[r²SCAN] TaN (space group P-6m2), WC-type structure, in compression along [0001], other stresses relaxed: length of the most stretched Ta–N bond at 10% compressive strain = 2.163 angstrom, length of the most stretched Ta–N bond at 12% compressive strain = 2.153 angstrom, length of the most stretched Ta–N bond at 14% compressive strain = 2.144 angstrom, length of the most stretched Ta–N bond at 16% compressive strain = 2.136 angstrom, length of the most stretched Ta–N bond at 18% compressive strain = 2.130 angstrom, length of the most stretched Ta–N bond at 20% compressive strain = 2.125 angstrom